DFT results

Formula, System, Method, Remark, Result
wurtzite GaN with Be on 8.33% of the cation sites and Sn on 8.33% of the cation sites, "stress-free, one quasi-random Ga40Be4Sn4N48 cell, uniform polarization reversal through the layered hexagonal structure", DFT (r2SCAN), not checked against measurements, "switching barrier 429.0 meV per formula unit; energy of the reversed state relative to the start, with the dopants left in place 0.0 meV per formula unit; spontaneous polarization (half the charge switched along c) 133.0 μC/cm²"
O-deficient orthorhombic Pca2_1 ZrO₂ with uncompensated vacancies on 3.12% of the O sites, "(001) film at +2% biaxial strain, Zr32O62 cell, uniform polarization reversal with oxygen crossing the cation planes, through Pbcm", DFT (r2SCAN), not checked against measurements, "switching barrier 127.9 meV per formula unit; energy of the reversed state relative to the start, with the dopants left in place 2.0 meV per formula unit; spontaneous polarization (half the charge switched along c) 69.3 μC/cm²"
polar orthorhombic (Pca21) Hf0.5Zr0.5O2 with Mg on 6.25% of the cation sites and compensating vacancies on 3.12% of the O sites, "(001) film at 0% biaxial strain, one quasi-random Hf15Zr15Mg2O62 cell, uniform polarization reversal with the polar and spacer layers swapping roles", r2SCAN+rVV10, not checked against measurements, "switching barrier 52.1 meV per formula unit; energy of the reversed state relative to the start, with the dopants left in place 39.9 meV per formula unit; spontaneous polarization (half the charge switched along c) 45.0 μC/cm²"
wurtzite-type Zn₀.₆₇Mg₀.₃₃O with strontium substituted on 4.17% of the cation sites, "stress-free, one quasi-random Zn30Mg16Sr2O48 cell, uniform polarization reversal through the layered hexagonal structure", DFT (r2SCAN), not checked against measurements, "switching barrier 69.2 meV per formula unit; energy of the reversed state relative to the start, with the dopants left in place 0.9 meV per formula unit; spontaneous polarization (half the charge switched along c) 79.5 μC/cm²"
Mg-Ti co-doped wurtzite Al₀.₆₇Sc₀.₃₃N with 4.17% Mg and 4.17% Ti on the cation sites, "stress-free, one quasi-random Al28Sc16Ti2Mg2N48 cell, uniform polarization reversal through the layered hexagonal structure", DFT (PBEsol), not checked against measurements, "switching barrier 30.7 meV per formula unit; energy of the reversed state relative to the start, with the dopants left in place 7.0 meV per formula unit; spontaneous polarization (half the charge switched along c) 103.8 μC/cm²"
"Mg- and Ta-codoped o-HfO₂ (Pca2₁), Mg at 3.12% and Ta at 6.25% of the cation sublattice", "stress-free, one quasi-random Hf29Ta2MgO64 cell, lowest unconstrained path found for polarization reversal in 32 formula units", HSE06 on r2SCAN+rVV10 geometries, not checked against measurements, switching barrier 65.6 meV per formula unit
w-AlN with 4.17% As on the anion sublattice, "stress-free, Al48N46As2 cell, uniform polarization reversal through the layered hexagonal structure", DFT (r2SCAN), not checked against measurements, "switching barrier 307.4 meV per formula unit; energy of the reversed state relative to the start, with the dopants left in place 0.0 meV per formula unit; spontaneous polarization (half the charge switched along c) 129.6 μC/cm²"
w-GaN with 4.17% P on the anion sublattice, "stress-free, Ga48P2N46 cell, lowest unconstrained path found for polarization reversal in 48 formula units", r2SCAN+rVV10, not checked against measurements, switching barrier 118.0 meV per formula unit
Zn-Sn co-doped wurtzite GaN with 12.5% Zn and 12.5% Sn on the cation sites, "stress-free, one quasi-random Ga36Zn6Sn6N48 cell, lowest unconstrained path found for polarization reversal in 48 formula units", HSE06 on r2SCAN+rVV10 geometries, not checked against measurements, switching barrier 98.6 meV per formula unit
Zn-Zr co-doped wurtzite AlN with 16.7% Zn and 16.7% Zr on the cation sites, "(0001) film at +1% biaxial strain, one quasi-random Al32Zn8Zr8N48 cell, uniform polarization reversal through the layered hexagonal structure", HSE06 on r2SCAN+rVV10 geometries, not checked against measurements, switching barrier 253.3 meV per formula unit
polar Pca2₁ Hf₀.₂₅Zr₀.₇₅O₂ containing Ga on 12.5% of cation sites together with compensating O-site vacancies on 3.12% of O sites, "stress-free, one quasi-random Zr21Hf7Ga4O62 cell, uniform polarization reversal with oxygen crossing the cation planes, through Pbcm", r2SCAN+rVV10, not checked against measurements; the polar phase is strongly distorted; includes an atom's hop to another site, "switching barrier 140.6 meV per formula unit; energy of the reversed state relative to the start, with the dopants left in place 18.8 meV per formula unit; spontaneous polarization (half the charge switched along c) 76.8 μC/cm²"
Ca-Hf co-doped wurtzite GaN with 16.7% Ca and 16.7% Hf on the cation sites, "(0001) film at 0% biaxial strain, one quasi-random Ga32Ca8Hf8N48 cell, uniform polarization reversal through the layered hexagonal structure", DFT (PBEsol), not checked against measurements, "switching barrier 317.4 meV per formula unit; energy of the reversed state relative to the start, with the dopants left in place -1.8 meV per formula unit; spontaneous polarization (half the charge switched along c) 114.4 μC/cm²"